Computed values

compound  symmetry  case  theory  remark  electron affinity χ [eV]  experiment
beta-Ga2O3 (001)  C2/m, No. 12  22.9 Å thick  GGA-PBE  -  5.82  Ga2O3 (C2/m): electron affinity = 4 eV (approximate)
Ge1 Sb2 Se2 Te2  R3m, No. 160  two-dimensional crystal, 2L  rSCAN  doubtful  5.70  -